First-principles data

MACE-MPA-0 (machine-learned potential) run on Pt4NiPd5Cu2 in I4/mmm finished: G_Hill = 64.69 GPa, Young's modulus (Voigt–Reuss–Hill average) = 174.1 GPa, maximum zone-centre phonon frequency ω_max of the modelled cell = 209.9 cm^-1, Pt2Pd3Cu–Pt2Ni3Cu mixing energy (P4/mmm endmembers as reference) = -9.458 meV atom⁻¹, polycrystalline Poisson's ratio ν (Hill average) = 0.345, longitudinal wave velocity of the polycrystalline aggregate = 4.388 km s⁻¹
PET-MAD-S 1.6 (machine-learned potential) run on CaAl2Te4 in I422 finished: G_Hill = 12.89 GPa, Young's modulus (Voigt–Reuss–Hill average) = 33.65 GPa, elastic stiffness c11 = 34.14 GPa, elastic stiffness c12 = 28.42 GPa, elastic stiffness c13 = 15.95 GPa, elastic stiffness c33 = 76.31 GPa
PET-MAD-S 1.6 (machine-learned potential) run on K2Li2ThS4 in C2/m finished: G_Hill = 15.76 GPa, Young's modulus (Voigt–Reuss–Hill average) = 40.92 GPa, polycrystalline Poisson's ratio ν (Hill average) = 0.299, longitudinal wave velocity of the polycrystalline aggregate = 4.008 km s⁻¹, polycrystalline shear wave velocity = 2.148 km s⁻¹, elastic Debye temperature θ_D = 246.1 K
PET-OMAD-S (machine-learned potential) run on YZr2Ga in Cmcm finished: G_Hill = 28.48 GPa, Young's modulus (Voigt–Reuss–Hill average) = 75.15 GPa, polycrystalline Poisson's ratio ν (Hill average) = 0.319, longitudinal wave velocity of the polycrystalline aggregate = 4.154 km s⁻¹, polycrystalline shear wave velocity = 2.141 km s⁻¹, elastic Debye temperature θ_D = 251.8 K
PBEsol run on In8PAs3Sb4 in Pmm2 finished: G_Hill = 22.82 GPa, Young's modulus (Voigt–Reuss–Hill average) = 59.36 GPa, polycrystalline Poisson's ratio ν (Hill average) = 0.300, empirically estimated Vickers hardness = 3.446 GPa
PBEsol run on CdSn3Se4 in R-3m finished: G_Hill = 24.95 GPa, Young's modulus (Voigt–Reuss–Hill average) = 65.68 GPa, elastic stiffness c11 = 93.95 GPa, elastic stiffness c12 = 41.72 GPa, elastic stiffness c13 = 46.53 GPa, elastic stiffness c33 = 79.66 GPa
r2SCAN run on CsLiCdO2 in C2/m finished: G_Hill = 13.76 GPa, Young's modulus (Voigt–Reuss–Hill average) = 37.76 GPa, polycrystalline Poisson's ratio ν (Hill average) = 0.372, longitudinal wave velocity of the polycrystalline aggregate = 3.534 km s⁻¹, polycrystalline shear wave velocity = 1.594 km s⁻¹, elastic Debye temperature θ_D = 206.4 K
SevenNet-0 (machine-learned potential) run on SiO2 (silica) in C2/m finished: G_Hill = 130.3 GPa, Young's modulus (Voigt–Reuss–Hill average) = 327.0 GPa, polycrystalline Poisson's ratio ν (Hill average) = 0.255, longitudinal wave velocity of the polycrystalline aggregate = 10.07 km s⁻¹, polycrystalline shear wave velocity = 5.779 km s⁻¹, elastic Debye temperature θ_D = 935.6 K [experiment: SiO2 (alpha-quartz, P3121): Debye temperature = 572 K (single crystal, 298 K, from elastic constants); SiO2 (amorphous): shear modulus = 30 GPa (288 K, fibre); SiO2 (amorphous, fused quartz): longitudinal speed of sound = 5.96 km/s (isotropic glass), transverse speed of sound = 3764 m/s; SiO2 (amorphous, vitreous silica): Young's modulus = 75 GPa; SiO2 (amorphous, vitreous): Poisson's ratio = 0.17 (298 K)]
MACE-MPA-0 (machine-learned potential) run on Sc4P3Se in Pm-3m finished: G_Hill = 71.04 GPa, Young's modulus (Voigt–Reuss–Hill average) = 171.1 GPa, elastic stiffness c11 = 231.8 GPa, elastic stiffness c12 = 28.84 GPa, elastic stiffness c44 = 55.76 GPa, maximum zone-centre phonon frequency ω_max of the modelled cell = 304.8 cm^-1
PET-OMat-S (machine-learned potential) run on Zr2Pt2GaBi in I-42d finished: G_Hill = 55.79 GPa, Young's modulus (Voigt–Reuss–Hill average) = 145.3 GPa, elastic stiffness c11 = 189.0 GPa, elastic stiffness c12 = 91.14 GPa, elastic stiffness c13 = 89.33 GPa, elastic stiffness c33 = 185.6 GPa
SevenNet-l3i5 (machine-learned potential) run on Cd3Zn4Te7 in R3m finished: G_Hill = 15.52 GPa, Young's modulus (Voigt–Reuss–Hill average) = 41.05 GPa, elastic stiffness c11 = 62.95 GPa, elastic stiffness c12 = 27.73 GPa, elastic stiffness c13 = 23.53 GPa, elastic stiffness c33 = 71.97 GPa
EAM (force field) run on TaTiPtAl3 in P6_3mc (remark: doubtful: it relaxed to a cell whose proportions differ from the given one's by over 8%) finished: G_Hill = 24.07 GPa, Young's modulus (Voigt–Reuss–Hill average) = 67.57 GPa, maximum zone-centre phonon frequency ω_max of the modelled cell = 428.1 cm^-1, Ta2PtAl3–Ti2PtAl3 mixing energy (P63/mmc endmembers as reference) = 25.11 meV atom⁻¹, polycrystalline Poisson's ratio ν (Hill average) = 0.404, longitudinal wave velocity of the polycrystalline aggregate = 4.214 km s⁻¹
MACE-MPA-0 (machine-learned potential) run on YRh2Sn in I4/mmm (remark: doubtful: it relaxed to a cell whose proportions differ from the given one's by over 8%) finished: G_Hill = 33.15 GPa, Young's modulus (Voigt–Reuss–Hill average) = 90.82 GPa, elastic stiffness c11 = 175.6 GPa, elastic stiffness c12 = 67.39 GPa, elastic stiffness c13 = 106.0 GPa, elastic stiffness c33 = 138.1 GPa
LDA run on K2SrCdBi2 in P-4m2 finished: G_Hill = 11.16 GPa, Young's modulus (Voigt–Reuss–Hill average) = 29.04 GPa, KSrBi–KCdBi mixing energy (P4/nmm endmembers as reference) = -36.01 meV atom⁻¹, polycrystalline Poisson's ratio ν (Hill average) = 0.301, longitudinal wave velocity of the polycrystalline aggregate = 2.664 km s⁻¹, polycrystalline shear wave velocity = 1.420 km s⁻¹
PET-OMAD-S+D3(BJ) (machine-learned potential) run on Al5GaS6 in Cm finished: G_Hill = 16.96 GPa, Young's modulus (Voigt–Reuss–Hill average) = 43.51 GPa, maximum zone-centre phonon frequency ω_max of the modelled cell = 490.4 cm^-1, GaS–AlS mixing energy (C2/m endmembers as reference) = 1.363 meV atom⁻¹, polycrystalline Poisson's ratio ν (Hill average) = 0.283
PET-OMat-S+D3(BJ) (machine-learned potential) run on SiTe2 (silicon ditelluride) in C2/c finished: G_Hill = 14.79 GPa, Young's modulus (Voigt–Reuss–Hill average) = 35.82 GPa, polycrystalline Poisson's ratio ν (Hill average) = 0.211
EAM (force field) run on AgPd7Al in Imm2 finished: G_Hill = 42.91 GPa, Young's modulus (Voigt–Reuss–Hill average) = 118.4 GPa, maximum zone-centre phonon frequency ω_max of the modelled cell = 274.9 cm^-1, Pd8Al–Ag8Al mixing energy (I4/mmm endmembers as reference) = 22.70 meV atom⁻¹, polycrystalline Poisson's ratio ν (Hill average) = 0.380, longitudinal wave velocity of the polycrystalline aggregate = 4.543 km s⁻¹
MACE-MPA-0 (machine-learned potential) run on Mn2Co5RhAl8 in I4/mmm finished: G_Hill = 91.83 GPa, Young's modulus (Voigt–Reuss–Hill average) = 229.0 GPa, maximum zone-centre phonon frequency ω_max of the modelled cell = 352.8 cm^-1, MnCo3Al4–MnRh3Al4 mixing energy (P4/mmm endmembers as reference) = 14.42 meV atom⁻¹, polycrystalline Poisson's ratio ν (Hill average) = 0.247, longitudinal wave velocity of the polycrystalline aggregate = 6.674 km s⁻¹
MACE-MPA-0 (machine-learned potential) run on Cr2HfZrN4 in R3m finished: G_Hill = 107.6 GPa, Young's modulus (Voigt–Reuss–Hill average) = 278.4 GPa, elastic stiffness c11 = 373.1 GPa, elastic stiffness c12 = 162.8 GPa, elastic stiffness c13 = 151.5 GPa, elastic stiffness c33 = 347.0 GPa
MACE-MPA-0 (machine-learned potential) run on Sr2ScZrO6 in P2_1/c finished: G_Hill = 46.76 GPa, Young's modulus (Voigt–Reuss–Hill average) = 124.3 GPa, polycrystalline Poisson's ratio ν (Hill average) = 0.330, longitudinal wave velocity of the polycrystalline aggregate = 6.223 km s⁻¹, polycrystalline shear wave velocity = 3.138 km s⁻¹, elastic Debye temperature θ_D = 432.1 K
PET-OMat-S (machine-learned potential) run on Nb2CrMn in Fm-3m finished: G_Hill = 72.40 GPa, Young's modulus (Voigt–Reuss–Hill average) = 193.9 GPa, elastic stiffness c11 = 347.0 GPa, elastic stiffness c12 = 128.0 GPa, elastic stiffness c44 = 54.56 GPa, polycrystalline Poisson's ratio ν (Hill average) = 0.339
MACE-MPA-0 (machine-learned potential) run on KCdBiCl6 in P312 finished: G_Hill = 5.27 GPa, Young's modulus (Voigt–Reuss–Hill average) = 13.75 GPa, elastic stiffness c11 = 28.35 GPa, elastic stiffness c12 = 14.80 GPa, elastic stiffness c13 = 7.74 GPa, elastic stiffness c33 = 9.71 GPa
MACE-MPA-0 (machine-learned potential) run on Cu4Pd2Co8NiPt in I4/mmm finished: G_Hill = 82.93 GPa, Young's modulus (Voigt–Reuss–Hill average) = 214.5 GPa, maximum zone-centre phonon frequency ω_max of the modelled cell = 242.3 cm^-1, Cu2PdCo4Ni–Cu2PdCo4Pt mixing energy (P4/mmm endmembers as reference) = -3.249 meV atom⁻¹, polycrystalline Poisson's ratio ν (Hill average) = 0.293, longitudinal wave velocity of the polycrystalline aggregate = 5.267 km s⁻¹
PBEsol run on Rb2ThAg2Se4 in C2/m finished: G_Hill = 17.04 GPa, Young's modulus (Voigt–Reuss–Hill average) = 43.63 GPa, polycrystalline Poisson's ratio ν (Hill average) = 0.280